Simulation summary

[optB86b-vdW] triclinic TaTiW8 (P-1, no. 2): density of states within about 0.4 eV of the Fermi level = 0.508 states/eV per atom
[OFR2] hexagonal HfTa2Zr3N6 (P-6m2, no. 187): density of states within about 0.4 eV of the Fermi level = 0.362 states/eV per atom
[WC] Sr4ZnAu (P4/mmm): density of states within about 0.4 eV of the Fermi level = 1.127 states/eV per atom
[DFT-PBEsol] monoclinic Ti4B3C (Cm, no. 8): density of states within about 0.4 eV of the Fermi level = 0.492 states/eV per atom, shear modulus (Hill average) = 208.9 GPa, Young's modulus (Hill average) = 482.6 GPa, highest zone-centre vibration of the computed cell = 766.2 cm⁻¹, Poisson's ratio (Hill average) = 0.155, longitudinal speed of sound in a polycrystal = 10.22 km/s
[DFT-PBEsol] B20 PtAl (P213, no. 198): density of states within about 0.4 eV of the Fermi level = 0.233 states/eV per atom
[HISS] TaNb2Ag6In3 (Cmmm): density of states within about 0.4 eV of the Fermi level = 0.394 states/eV per atom
[WC] CrNbHfN3 (Imm2): density of states within about 0.4 eV of the Fermi level = 0.488 states/eV per atom, spin polarisation near the Fermi level = 21.41 %, largest spin moment on one atom = 2.446 μB
[DFT-r2SCAN] tetragonal Mg4NbO5 (I4/m, no. 87): density of states within about 0.4 eV of the Fermi level = 0.407 states/eV per atom
[MS-B86bl] hexagonal Ba2Ga3Si (P6/mmm, no. 191): density of states within about 0.4 eV of the Fermi level = 0.462 states/eV per atom, energy of mixing from BaSi2 and BaGa2 in the P-3m1 structure = -30.19 meV/atom
[DFT (LDA)] tetragonal SnSiGe2 (P-4m2, no. 115): density of states within about 0.4 eV of the Fermi level = 0.058 states/eV per atom, highest zone-centre vibration of the computed cell = 373.0 cm⁻¹, energy of mixing from SiGe and SnGe in the F-43m structure = 41.65 meV/atom
[r²SCAN+rVV10] monoclinic Sn2Te2Se (C2/m, no. 12): density of states within about 0.4 eV of the Fermi level = 0.431 states/eV per atom
[HSEsol] perovskite LaNiO3 (R-3c, no. 167): density of states within about 0.4 eV of the Fermi level = 0.086 states/eV per atom, spin polarisation near the Fermi level = 100 %, largest spin moment on one atom = 1.156 μB